Calculated properties

compound & space group & functional & calculated band gap [eV] \\
\hline
Cs$_{4}$AuIBr$_{2}$ & No. 10 & HSE06 & 3.91 \\